Calculations on indium selenide bromide (P2$_{1}$/m) with PBEsol+D3(BJ) (remark: doubtful: it includes the strain energy of another functional's geometry) yield an energy relative to the P63mc structure of 7.21 meV/atom.
With LAK, we obtain for tungsten mononitride (C2/m) (remark: doubtful: it includes the strain energy of another functional's geometry) an energy relative to the P63mc structure of 0.38 meV/atom.